Calculated properties

Formula & Case & Functional & Remark & Oxygen-17 quadrupolar coupling C_Q [MHz] \\
\hline
amorphous In-Ga-Zn-O (In:Ga:Zn = 1:1:2) & O atom (bonded to 1 Ga and 3 Zn; 3.87 Å from the defect) at interstitial H (charge -1; as a hydroxyl; nearest metals Ga at 2.3 Å, Zn at 2.4 Å, Zn at 2.5 Å, Ga at 2.6 Å and In at 2.8 Å) & LAK on r2SCAN geometries & such values missed their lab check; a learned potential made the glass; metals trap two of the electrons, and in HSE06 such forms are almost never as stable as charge +1; includes a lasting rearrangement of the glass & -2.46 \\
a-GaZnO (Ga:Zn = 1:2) & O atom (bonded to 1 Ga and 2 Zn at 1.81 to 1.95 Å), defect-free, quenched sample 2 & r2SCAN with semicore states & such values missed their lab check; a learned potential made the glass & 4.43 \\